compound  space group  theory  result
V4FeRu3  Pmmm  r²SCAN  magnetic moment at the Fe site 2.51 μ_B
K2Co(C2O4)2·6H2O  P21/c  r²SCAN+U+rVV10  magnetic moment at the Co site 2.63 μ_B
orthorhombic NpZnRbTe3  Cmcm  r²SCAN+rVV10  magnetic moment at the Np site 3.84 μ_B
AgCu2PuCl8  P-1  r²SCAN+rVV10  magnetic moment at the Ag site -0.06 μ_B; magnetic moment at the Cu site -0.35 μ_B; magnetic moment at the Pu site 3.94 μ_B
FeNi2P  Pnma  r²SCAN  magnetic moment at the Fe site 2.90 μ_B; magnetic moment at the Ni site 0.18 μ_B
cubic FeMgSc4  F-43m  r²SCAN  magnetic moment at the Fe site 2.07 μ_B
triclinic CoTi3V2P6O24  P1  r²SCAN+U  magnetic moment at the Co site 2.61 μ_B
cubic CuFeHf2  Fm-3m  r²SCAN  magnetic moment at the Hf site -0.28 μ_B; magnetic moment at the Fe site 1.53 μ_B; magnetic moment at the Cu site -0.07 μ_B
rhombohedral AmY6O12  R-3  r²SCAN  magnetic moment at the Am site 3.27 μ_B
cubic PtSc3N  Pm-3m  r²SCAN  magnetic moment at the Sc site 0.14 μ_B; magnetic moment at the Pt site 0.06 μ_B
trigonal Cu2GdCsP2  P-3m1  r²SCAN  magnetic moment at the Gd site 7.03 μ_B; magnetic moment at the P site -0.03 μ_B
orthorhombic IrCoFeV  Pmmm  r²SCAN  magnetic moment at the V site -1.42 μ_B; magnetic moment at the Fe site 2.75 μ_B; magnetic moment at the Co site 1.53 μ_B; magnetic moment at the Ir site 0.27 μ_B